Simulation summary

With r²SCAN, we obtain for LaMgPt2Al (I-4m2) a density of states at the Fermi level of 0.53 per eV per atom.

Calculations on Sc4Ni2Ir (R-3m) with r²SCAN yield a density of states at the Fermi level of 0.42 per eV per atom.

With r²SCAN, we obtain for Ba2Sn8Sb (P-1) a density of states at the Fermi level of 0.42 per eV per atom.

Calculations on ordered Hf0.5Zr0.5Zn (Fm-3m) with r²SCAN yield a density of states at the Fermi level of 0.18 per eV per atom.

With r²SCAN, we obtain for Ca4SiP (P4/mmm) a density of states at the Fermi level of 0.42 per eV per atom.

With r²SCAN, we obtain for Co3Rh (P6_3/mmc) a density of states at the Fermi level of 0.71 per eV per atom.

Calculations on TiCoRuZn (P4mm) with r²SCAN yield a density of states at the Fermi level of 0.53 per eV per atom.

With r²SCAN, we obtain for Y2InN (Cmcm) a density of states at the Fermi level of 0.31 per eV per atom.

With r²SCAN, we obtain for Sr2ZrNbO6 (Fm-3m) a density of states at the Fermi level of 0.22 per eV per atom.

Calculations on DyPt4In4 (P6_3/mmc) with r²SCAN yield a density of states at the Fermi level of 0.36 per eV per atom.

With r²SCAN, we obtain for Fe2GeP (P21/c) a density of states at the Fermi level of 0.51 per eV per atom.

With r²SCAN, we obtain for La2Cu3ZnAl4 (P-4m2) a density of states at the Fermi level of 0.52 per eV per atom.

Calculations on Ca3N4 (C2/m) with r²SCAN yield a density of states at the Fermi level of 0.25 per eV per atom.

With r²SCAN+rVV10, we obtain for Ag5PTe2Se4 (Amm2) a density of states at the Fermi level of 0.17 per eV per atom.

Calculations on MnNi5Rh2 (Pbam) with r²SCAN yield a density of states at the Fermi level of 1.04 per eV per atom.

Calculations on La3MgAl (Cmcm) with r²SCAN yield a density of states at the Fermi level of 0.68 per eV per atom.